With HISS, we obtain for a Hf_{i} center in monoclinic HfO2 (P2_1/c) (net spin moment: 1 μB for charge +1, 0 μB for charge 0, metastable defect configuration for charge 0) (remark: such barriers missed their lab check, and real ones can be far lower) an electron capture barrier E_b (classical, CCD, initial charge state q = +1) of 0.02 eV and an E_b (Marcus), electron capture, q = +1 of 0.00 eV.